Calculated properties

formula	space group	case	functional	result
Au2CuIn2Sn	No. 115	zinc at the copper position (Zn_Cu), 1 out of 4	PBEsol	ΔE_sub -0.75 eV
Nb2Cr3Si	No. 194	tantalum at the niobium position (Ta_Nb), with 25% tantalum	HSE06	DOS within ~0.4 eV of E_F 0.308 states/eV per atom
Sn6TeSe3S4	P1	-	r2SCAN	DOS within ~0.4 eV of E_F 0.337 states/eV per atom
Hf6PdIn2	No. 189	neutral indium antisite on the hafnium site (In_Hf) (13-fold site), supercell of 27 atoms	PBEsol	DOS within ~0.4 eV of E_F 0.838 states/eV per atom
Hf4SnC2As	No. 187	neutral vacant hafnium site (Va_Hf) (site 1 of 2), 32-atom cell, chemical potentials of the pure elements	PBEsol	formation energy 5.37 eV
Mg9In4	I4/m	-	optB88-vdW	DOS within ~0.4 eV of E_F 0.381 states/eV per atom
TiMoSi4 (110) surface	No. 12	10.1 Å thick film	rev-vdW-DF2	calculated bandgap energy 0.00 eV
Mg4PdAu2	-	film, in (0001) orientation,, ~15 Å thick, indexed on the ordered crystal's axes, outermost Mg replaced by Ag	PBEsol	average nearest-neighbor distance ⟨d_NN⟩ 2.697 Å; thickness excluding van der Waals radii 12.53 Å; d_NN between a substituted site and the rest of the film 2.721 Å
GaAl4P4As	No. 82	neutral vacant gallium site (Va_Ga), supercell of 40 atoms	OFR2	net spin magnetisation per cell 3 Bohr magnetons; largest on-site spin moment 0.261 Bohr magnetons
Ti2CoCu	Fm-3m	(110) surface, 4.2 Å film	r2SCAN	average nearest-neighbor distance ⟨d_NN⟩ 2.344 Å; distance between the top and bottom atomic planes of the slab 2.194 Å; minimum interatomic distance 2.278 Å
Mg3Cd3SeSTe4	Cm	-	r2SCAN	hole conductivity effective mass (directional harmonic mean) 0.372 m₀
Ir3Co	I4/mmm	(100) surface, 7.5 Å film	r2SCAN	E_surf 3.01 J/m²
Ba2YO3F (100) surface	No. 129	6.5 Å thick film	HSE12s	calculated bandgap energy 3.48 eV
SrCa3S2Cl4	Pm	-	PET-OMat-S+D3(BJ) (machine-learned potential)	shear modulus (VRH average) 15.20 GPa; Hill Young's modulus E_H 38.09 GPa; maximum zone-centre phonon frequency ω_max of the modelled cell 278.4 cm-1; mixing enthalpy with respect to R-3m Ca2SCl2 and R-3m Sr2SCl2 7.164 meV per atom; polycrystalline Poisson's ratio ν (Hill average) 0.253
V6MnRu	No. 38	neutral vanadium antisite on the manganese site, 32-atom cell, chemical potentials of the pure elements	r2SCAN	formation energy 0.11 eV
Ti2Cu3Al3	Pmmm	In substituting for Al (site 2 of 3), 1 in 12	PET-OMat-S (machine-learned potential)	ΔE_sub 0.68 eV